First-principles data

## CdMnSeTe (Cm), Cl substituting for Se, 1 in 8
DFT-PBEsol results
remark: doubtful
total magnetic moment per cell: 0.001 μB
maximum spin magnetic moment on a single atom: 3.914 μB

## Al2 B5 N8 Sc1 (Cm)
DFT (r2SCAN) results
electron effective mass m*: 0.48 m_0

## Si2CGe (R3m)
revPBE results
remark: doubtful: it includes the strain energy of another functional's geometry
E_f: 0.4 eV per atom

## Li1 Zn1 (Cmmm)
WC results
remark: doubtful: it includes the strain energy of another functional's geometry
mixing enthalpy (reference states: Li and Zn, both in space group P63/mmc): -189.5 meV atom⁻¹

## W3S5Se (Cm), sheet, 1 layer
DFT-PBE results
remark: doubtful
conduction band minimum below the vacuum level: 3.7 eV

## MnP (manganese phosphide), thin (100)-oriented layer, ~8 Å thick, outermost P replaced by Te
DFT-PBEsol results
total magnetic moment per atom: 1.1 μB per atom

## Se1 Sr3 Te2 (P-6m2), neutral Se vacancy, 24-atom supercell, referenced to the pure elements
DFT-PBEsol results
energy of formation: 4.6 eV

## antifluorite lithium sulfide (Fm-3m)
DFT-PBE results
average high-frequency dielectric constant: 3.888
orientationally averaged refractive index in the long-wavelength limit: 1.972
Δn (ne − no): 0.000

## Ni1 Pd1 Si2 (001) surface (P21), 13.9-Å-thick slab
DFT-PBE results
remark: doubtful: it includes the strain energy of another functional's geometry
specific surface energy: 0.6 J/m2

## Cu1 Pt1 (P4/mmm), neutral H interstitial, supercell of 24 atoms
DFT-PBE results
density of states within about 0.4 eV of the Fermi energy: 0.693 states/eV per atom

## S2 Se4 Sn3 (C2/m)
DFT (r2SCAN) results
remark: doubtful: it includes the strain energy of another functional's geometry
E_f: -0.4 eV per atom

## MgCoO2 (Pmn21)
DFT-PBE results
remark: not the ground state
E_f: -1.6 eV per atom

## Al2NP (R3m), (11-20) surface, 6.9 Å film
PBE+D3(BJ) results
theoretical band gap Eg: 1.4 eV

## Pb2 W1 (P6222)
DFT-PBE results
lattice parameter along the a axis: 5.555 angstrom
lattice parameter c: 7.609 angstrom
density: 14.65 g/cm3
avg. NN distance rNN: 2.987 angstrom
minimum interatomic distance: 2.987 angstrom

## β-silicon nitride
PBE0 results
theoretical largest spacing between adjacent energy levels near the Fermi level: 6.632 eV
theoretical occupied-unoccupied gap: 6.632 eV
lab value: Si3N4 (amorphous): band gap = 5.0 eV (298 K)

## NbMo2 (P-3m1), (10-10) surface, 11.6 Å film
WC results
theoretical band gap Eg: 0.0 eV